First-principles data

product complex of the gas-phase ligand exchange Co(tmeda)Cl2 + AlI3 → Co(tmeda)ClI + AlClI2, quartet; tmeda: tetramethylethylenediamine by ωB97X-D3(BJ) → Al-Cl bond distance (bond that forms during the reaction) 2.19 Å, Al-Cl MBO (bond formed on reaction) 0.86
Co(C₂H₅)Cl···Al(C₂H₅)₂Cl product complex formed by gas-phase ligand exchange between CoCl₂ and Al(C₂H₅)₃, quartet by ωB97X-D3(BJ) → Al-Cl bond distance (bond that forms during the reaction) 2.30 Å, Al-Cl MBO (bond formed on reaction) 0.60
reactant complex of the gas-phase ligand exchange Al(CH3)2Cl + Al(N(CH3)2)3 → Al(N(CH3)2)(CH3)2 + Al(N(CH3)2)2Cl, singlet by ωB97X-D3(BJ) → Al–Cl distance (bond broken in the reaction) 2.13 Å, Al–Cl Mayer BO (bond cleaved in the reaction) 1.13, Al–N distance (bond broken in the reaction) 1.95 Å, Al–N Mayer BO (bond cleaved in the reaction) 0.63, Al-N bond distance (bond that forms during the reaction) 1.92 Å, Al-N MBO (bond formed on reaction) 0.66
the reactant complex of the gas-phase ligand exchange TiHCpCl2 + AlH3 → TiH2CpCl + AlH2Cl, singlet by ωB97X-D3(BJ) → Al-Cl bond distance (bond that forms during the reaction) 4.06 Å, Al-Cl MBO (bond formed on reaction) 0.00